Computed values

[r²SCAN+rVV10] Fr2PaPo3 (space group C2/m, No. 12): magnitude of the Pa spin magnetic moment with spin-orbit coupling = 1.05 μ_B
[r2SCAN] Li4NpS5 (space group I4/m): magnitude of the Np spin magnetic moment with spin-orbit coupling = 1.43 μ_B
[r2SCAN] Nb2Fe3Pt (space group P63/mmc, No. 194): magnitude of the Fe spin magnetic moment with spin-orbit coupling = 2.73 μ_B
[r2SCAN] Ta4CrMn3 (space group P4/mmm, No. 123): magnitude of the Cr spin magnetic moment with spin-orbit coupling = 0.99 μ_B, total spin moment (SOC included) = 0.77 μB per formula unit
[r2SCAN] Sr4GdBiO8 (space group P2/m, No. 10): magnitude of the Gd spin magnetic moment with spin-orbit coupling = 6.82 μ_B
[r2SCAN] AgPdIrF6 (space group P42nm, No. 102): magnitude of the Pd spin magnetic moment with spin-orbit coupling = 1.27 μ_B
[r²SCAN+U] Ac2NpO6 (space group Pnnm, No. 58): magnitude of the Np spin magnetic moment with spin-orbit coupling = 0.94 μ_B, total spin moment (SOC included) = 0.95 μB per formula unit
[r2SCAN] Hf2Zr6Fe (space group P-62m, No. 189): magnitude of the Fe spin magnetic moment with spin-orbit coupling = 1.40 μ_B